Crystal & Symmetry & Theory & Result \\
\hline
RbAu5 & P6/mmm & r²SCAN & net magnetic moment 0.00 μB per atom \\
monoclinic AcSe$_2$ & P2$_1$/c, No. 14 & HSE06 & calculated least direct gap 1.66 eV; calculated band gap with spin-orbit coupling 1.13 eV \\
trigonal UBi$_2$O$_6$ & P$\bar{3}$m1, No. 164 & r²SCAN & formation energy -2.21 eV per atom \\
orthorhombic Ta$_2$Sr$_2$O$_7$ & Cmc2$_1$, No. 36 & DD-r2SCANH with spin-orbit coupling & excess of the least direct gap over the band gap by DD-r2SCANH 0.00 eV \\